Computed values

product complex of the gas-phase protolysis MoF$_{6}$ + CH$_{3}$C(O)OH → Mo(CH$_{3}$C(O)O)F$_{5}$ + HF, in the singlet electronic state / ωB97X-D3(BJ) / molybdenum–fluorine distance for the bond that the reaction cleaves: 4.05 Å / Mo–F Mayer BO (bond cleaved in the reaction): 0.00 / hydrogen–oxygen distance for the bond that the reaction cleaves: 3.03 Å / H–O Mayer BO (bond cleaved in the reaction): 0.00 / r(Mo–O) for the bond made in the reaction: 2.12 Å / Mayer bond order of the Mo–O bond formed in the reaction: 1.37
the gas-phase protolysis MoCl2F4 + HCl → MoCl3F3 + HF / ωB97X-D3(BJ) / R_Mo–F (reacting bond in reactant 1): 1.83 Å / Mayer bond order of the reacting Mo-F bond in the first reactant: 0.94 / Mo partial charge in the first reactant (Hirshfeld scheme): 0.99 e / reacting H-Cl bond distance in reactant 2: 1.28 Å / Mayer bond order in reactant 2 of the H–Cl bond involved in the reaction: 0.99
the gas-phase ligand exchange MoF5 + AlI3 → MoF4I + AlFI2 / ωB97X-D3(BJ) / R_Mo–F (reacting bond in reactant 1): 1.81 Å / Mayer bond order of the reacting Mo-F bond in the first reactant: 0.96 / Mo partial charge in the first reactant (Hirshfeld scheme): 1.08 e / reacting Al-I bond distance in reactant 2: 2.43 Å / Mayer bond order in reactant 2 of the Al–I bond involved in the reaction: 1.29 / aluminum partial charge in reactant 2 (Hirshfeld scheme): 0.35 e
product complex for the gas-phase silylation reaction MoOF$_{4}$ + SiH$_{2}$Cl$_{2}$ → MoO(SiHCl$_{2}$)F$_{3}$ + HF, in the singlet electronic state / ωB97X-D3(BJ) / molybdenum–fluorine distance for the bond that the reaction cleaves: 2.49 Å / Mo–F Mayer BO (bond cleaved in the reaction): 0.22 / hydrogen–silicon distance for the bond that the reaction cleaves: 2.87 Å / H–Si Mayer BO (bond cleaved in the reaction): 0.00 / r(Mo–Si) for the bond made in the reaction: 2.57 Å / Mayer bond order of the Mo–Si bond formed in the reaction: 0.88
exchange reaction MoO$_{2}$Cl$_{2}$(g) + SiF$_{4}$(g) → MoO$_{2}$ClF(g) + SiClF$_{3}$(g) / ωB97X-D3(BJ) / d(Mo–F) of the new bond in the first product: 1.84 Å / first-product Mayer bond order for the newly created Mo–F bond: 0.82 / q_Mo (Hirshfeld, product 1): 0.99 e / length of the new silicon–chlorine bond in the second reaction product: 2.00 Å / Mayer bond order of the new Si-Cl bond in the second product: 1.28 / net charge on Si in the second product from Hirshfeld population analysis: 0.59 e